Q: What does transition-state theory on r2SCAN+rVV10 (no better than guessing on published processes) give for the initial uptake of (2,4-dimethylpentadienyl)(ethylcyclopentadienyl)ruthenium after the inhibitor aniline (100 Pa; a full layer wherever it stays) on clean TiN(100) vs. amorphous Si$_{3}$N$_{4}$ (4.3 NH$_{2}$/nm², 4.3 NH/nm²) (precursor supplied at 10 Pa) (remark: this method missed its lab check on sticking probabilities; first steps on ideal surfaces, not a film's selectivity; one patch of a glass that a learned potential made; the limits are for a further step that takes 1 s or no time; the slab has a lower form; this approach missed its lab check on selectivity; uptake on Si3N4 may be too low; uptake on TiN(100) is rough)?
A: The lower limit of log10 of the uptake rate on TiN(100) over that on Si3N4 (150 °C) is -55.0 and the upper limit of log10 of the uptake rate on TiN(100) over that on Si3N4 (150 °C) is -47.3.